B1 magnesium oxide, vacancy–boron complex (VMg–BMg), in its lowest form at each charge / HSE06 (remark: the supercell may bias an open shell's anisotropy; not checked against measurements) / lowest principal value of the elastic dipole (positive if it expands the crystal) (charge 0): -2.7 eV / middle principal value of the elastic dipole (positive if it expands the crystal) (charge 0): 0.5 eV / highest principal value of the elastic dipole (positive if it expands the crystal) (charge 0): 6.8 eV
beta-silicon nitride (#176), aluminum at an interstitial site (Al<sub>i</sub>), in the lowest form on its migration path / PBEsol (remark: not checked against measurements) / lowest principal value of the elastic dipole (positive if it expands the crystal) (charge +3, Fermi level at the valence band top): 0.9 eV / middle principal value of the elastic dipole (positive if it expands the crystal) (charge +3, Fermi level at the valence band top): 0.9 eV / highest principal value of the elastic dipole (positive if it expands the crystal) (charge +3, Fermi level at the valence band top): 3.2 eV
bcc molybdenum, boron at an interstitial site (B<sub>i</sub>), in the lowest form on its migration path / PBEsol (remark: this method missed its lab check) / lowest principal value of the elastic dipole (positive if it expands the crystal): 11.4 eV / middle principal value of the elastic dipole (positive if it expands the crystal): 11.4 eV / highest principal value of the elastic dipole (positive if it expands the crystal): 27.1 eV
zinc-blende gallium arsenide (#216), oxygen at an interstitial site (O<sub>i</sub>), in the lowest form on its migration path / PBEsol (remark: the same calculation in r2SCAN missed its lab check) / lowest principal value of the elastic dipole (positive if it expands the crystal) (charge 0): 2.4 eV / middle principal value of the elastic dipole (positive if it expands the crystal) (charge 0): 2.5 eV / highest principal value of the elastic dipole (positive if it expands the crystal) (charge 0): 11.5 eV
hexagonal lanthana, vanadium on the lanthanum site, in its lowest form at each charge / DD-r2SCAN (remark: the supercell may bias an open shell's anisotropy; not checked against measurements) / lowest principal value of the elastic dipole (positive if it expands the crystal) (charge 0): -8.7 eV / middle principal value of the elastic dipole (positive if it expands the crystal) (charge 0): -8.7 eV / highest principal value of the elastic dipole (positive if it expands the crystal) (charge 0): 0.0 eV
cassiterite (tin dioxide), vacancy–fluorine complex (VO–FO), in the lowest form on its migration path / PBEsol (remark: the pair may not be bound; a rival form or path lies close; not checked against measurements) / lowest principal value of the elastic dipole (positive if it expands the crystal) (charge +3, Fermi level at the valence band top): -12.1 eV / middle principal value of the elastic dipole (positive if it expands the crystal) (charge +3, Fermi level at the valence band top): 9.0 eV / highest principal value of the elastic dipole (positive if it expands the crystal) (charge +3, Fermi level at the valence band top): 14.5 eV
α-quartz GeO2 (P3121), B on Ge's site, in its lowest form at each charge / r2SCAN (remark: the supercell may bias an open shell's anisotropy; not checked against measurements) / lowest principal value of the elastic dipole (positive if it expands the crystal) (charge 0): -5.8 eV / middle principal value of the elastic dipole (positive if it expands the crystal) (charge 0): -3.2 eV / highest principal value of the elastic dipole (positive if it expands the crystal) (charge 0): 1.0 eV
wurtzite gallium nitride, ruthenium at an interstitial site (Ru<sub>i</sub>), in its lowest form at each charge / HSE06 (remark: the spin is unsure; not checked against measurements) / lowest principal value of the elastic dipole (positive if it expands the crystal) (charge 0): 23.1 eV / middle principal value of the elastic dipole (positive if it expands the crystal) (charge 0): 23.5 eV / highest principal value of the elastic dipole (positive if it expands the crystal) (charge 0): 31.7 eV